## Rh2NiCu2Al5 in No. 12
DFT (PBEsol) results
calculated band gap: 0.00 eV

## NaH2AlCO5 in Imma, +1% uniaxial strain along [001]
DFT (PBEsol) results
remark: doubtful
electron effective mass: 1.58 electron masses

## YBiO2Te in No. 107
MACE-MPA-0 (machine-learned potential) results
lowest optical phonon at the zone centre (negative if imaginary): 55.00 cm⁻¹

## ordered In0.5Al0.5N in No. 156, -2% equibiaxial strain in (0001)
DFT-LDA results
remark: without LO-TO splitting
highest zone-center phonon: 741 cm⁻¹

## GeSi2N4 in No. 6, -2.4% equibiaxial strain in (100)
DFT-LDA results
remark: doubtful
hole mass (harmonic mean over directions): 4.553 m_e
energy relative to the unstrained cell: 17.60 meV/atom

## Sr2HfTiO6 in I4/m
DFT-LDA results
volume: 12.3 Å³ per atom

## GaSc5N6 in No. 38, -1.5% equibiaxial strain in (001)
PET-OMAD-S (machine-learned potential) results
energy relative to the unstrained cell: 4.758 meV/atom
mean in-plane stress, positive in tension: -4.024 GPa

## Ni in Fm-3m, +1.5% shear strain between [110] and [001]
MACE-MPA-0 (machine-learned potential) results
energy relative to the unstrained cell: 1.043 meV/atom
shear stress: 2.037 GPa